Computed values

* V2Mo2O11 (C2/m), gap: HSE06, wavelength: 248, period: 100, width: 30, height: 150: an index that was given by hand (remark: with an index that was given by hand) WGP extinction ratio at 248 nm 56.2 dB, wire-grid transmittance T at λ = 248 nm 41 %, refractive index n of the film at 248 nm 2.80, film k at 248 nm 1.55
* Pt2ThSe4 (Cmmm): Meep, on r2SCAN+rVV10 WGP extinction ratio at 248 nm 34.3 dB, wire-grid transmittance T at λ = 248 nm 44 %
* La3Ni2B2N3 (I4/mmm): Meep, on r2SCAN WGP extinction ratio at 248 nm 25.7 dB, wire-grid transmittance T at λ = 248 nm 47 %
* Cu2Pd3O8 (C2/m): Meep, on r2SCAN+U with the gap of HSE06 WGP extinction ratio at 248 nm 41.0 dB, wire-grid transmittance T at λ = 248 nm 41 %
* Zr10Al9C16 (P63/mmc), gap: HSE06, wavelength: 248, period: 100, width: 30, height: 150: Meep, on PBEsol WGP extinction ratio at 248 nm 45.7 dB, wire-grid transmittance T at λ = 248 nm 39 %
* BaOs2B2 (I4/mmm): Meep, on r2SCAN WGP extinction ratio at 248 nm 38.4 dB, wire-grid transmittance T at λ = 248 nm 43 %
* NiPdO3 (R-3): Meep, on r2SCAN+U with the gap of HSE06 WGP extinction ratio at 248 nm 32.5 dB, wire-grid transmittance T at λ = 248 nm 44 %
* BaOsIrB2 (Fdd2): Meep, on r2SCAN WGP extinction ratio at 248 nm 30.1 dB, wire-grid transmittance T at λ = 248 nm 44 %